[DFT-PBE] In, slab cut parallel to the (111) plane, ~8 Å thick, outermost In replaced by Au: average nearest-neighbor distance = 2.997 Å, thickness d from the bottommost to the topmost atom = 5.737 Å, first-neighbor distance from a substitutional site to the film's host atoms = 2.689 Å
[DFT-PBE] In5P4As(100) (space group Imm2), 6.4 Å thick layer: average nearest-neighbor distance = 2.567 Å, film thickness (nucleus to nucleus) = 4.882 Å, shortest interatomic contact = 2.538 Å
[DFT-PBEsol] Ag2CuAl (space group P3m1), (11-20) surface, 4.2 Å film: average nearest-neighbor distance = 2.552 Å, film thickness (nucleus to nucleus) = 2.946 Å, shortest interatomic contact = 2.366 Å
[DFT-PBE] beta-MnO2(100) (space group P42/mnm), 6.7 Å thick layer (remark: not the ground state): average nearest-neighbor distance = 1.856 Å, film thickness (nucleus to nucleus) = 6.242 Å, shortest interatomic contact = 1.827 Å
[DFT-PBE] Sc3In2AlN6(100) (space group C2/m), 20.3 Å thick layer: average nearest-neighbor distance = 2.178 Å, film thickness (nucleus to nucleus) = 18.03 Å, shortest interatomic contact = 2.084 Å
[DFT-PBEsol] C40 NbSi2(0001) (space group P6422), 8.8 Å thick layer: average nearest-neighbor distance = 2.562 Å, film thickness (nucleus to nucleus) = 6.596 Å, shortest interatomic contact = 2.539 Å
[DFT-r2SCAN] Sc3CoC4(100) (space group Immm), 8.5 Å thick layer: average nearest-neighbor distance = 1.837 Å, film thickness (nucleus to nucleus) = 6.814 Å, shortest interatomic contact = 1.340 Å
[DFT-r2SCAN] MgPt2Al(001) (space group P21), 14.9 Å thick layer: average nearest-neighbor distance = 2.566 Å, film thickness (nucleus to nucleus) = 13.60 Å, shortest interatomic contact = 2.460 Å
[DFT-PBEsol] Ni2GeSi(010) (space group P21/m), 10.1 Å thick layer: average nearest-neighbor distance = 2.271 Å, film thickness (nucleus to nucleus) = 8.582 Å, shortest interatomic contact = 2.221 Å
[DFT-PBEsol] MnFe2(001) (space group Fmmm), 17.8 Å thick layer: average nearest-neighbor distance = 2.387 Å, film thickness (nucleus to nucleus) = 15.76 Å, shortest interatomic contact = 2.378 Å
[DFT (LDA)] ilmenite-type MgGeO3(11-20), 7.4 Å thick layer: average nearest-neighbor distance = 1.869 Å, film thickness (nucleus to nucleus) = 6.635 Å, shortest interatomic contact = 1.788 Å
[DFT-PBE] W3Mo2(010) (space group Fmmm), 6.8 Å thick layer: average nearest-neighbor distance = 2.691 Å, film thickness (nucleus to nucleus) = 4.351 Å, shortest interatomic contact = 2.689 Å
[DFT-PBE] ZrTiN2(110) (space group P4/mmm), 4.5 Å thick layer: average nearest-neighbor distance = 2.131 Å, film thickness (nucleus to nucleus) = 2.271 Å, shortest interatomic contact = 2.077 Å
[DFT-PBEsol] Pd2GeSi(100) (space group Pmn21), 3.4 Å thick layer: average nearest-neighbor distance = 2.329 Å, film thickness (nucleus to nucleus) = 2.406 Å, shortest interatomic contact = 2.271 Å
[PBE+D3(BJ)] Bi2Sb2Se3Te3 (space group Cm), 2D form, number of layers: 1: average nearest-neighbor distance = 2.928 Å, thickness d from the bottommost to the topmost atom = 7.374 Å, lattice constant a = 4.177 Å, b lattice parameter = 7.237 Å
[DFT-PBE] ZrN (space group P63/mmc), (10-10) surface, 11.1 Å film: average nearest-neighbor distance = 2.255 Å, film thickness (nucleus to nucleus) = 9.556 Å, shortest interatomic contact = 2.181 Å
[DFT-PBEsol] InGaAlN3(001) (space group P21), 14.7 Å thick layer: average nearest-neighbor distance = 1.917 Å, film thickness (nucleus to nucleus) = 13.38 Å, shortest interatomic contact = 1.791 Å
[DFT-PBEsol] Al2PAs(11-20) (space group P3m1), 11.8 Å thick layer: average nearest-neighbor distance = 2.371 Å, film thickness (nucleus to nucleus) = 10.48 Å, shortest interatomic contact = 2.308 Å
[DFT-PBEsol] PdAu(001) (space group P2/m), 11.5 Å thick layer: average nearest-neighbor distance = 2.791 Å, film thickness (nucleus to nucleus) = 9.246 Å, shortest interatomic contact = 2.784 Å
[DFT-PBE] W2Mo(100) (space group Cmmm), 9.0 Å thick layer: average nearest-neighbor distance = 2.687 Å, film thickness (nucleus to nucleus) = 6.623 Å, shortest interatomic contact = 2.675 Å
[DFT-r2SCAN] Hf2ZrCN(11-20) (space group R3m), 8.1 Å thick layer: average nearest-neighbor distance = 2.141 Å, film thickness (nucleus to nucleus) = 6.438 Å, shortest interatomic contact = 2.010 Å
[DFT-PBEsol] Cu2As(100) (space group P4/nmm), 3.7 Å thick layer: average nearest-neighbor distance = 2.427 Å, film thickness (nucleus to nucleus) = 2.462 Å, shortest interatomic contact = 2.421 Å
[PBE+D3(BJ)] vulcanite (CuTe), 2D form, 3-layer stack: average nearest-neighbor distance = 2.588 Å, thickness d from the bottommost to the topmost atom = 17.46 Å, avg. interlayer spacing = 6.779 Å
[DFT-PBE] CoNiGeSi(010) (space group Pmc21), 5.9 Å thick layer: average nearest-neighbor distance = 2.268 Å, film thickness (nucleus to nucleus) = 4.545 Å, shortest interatomic contact = 2.232 Å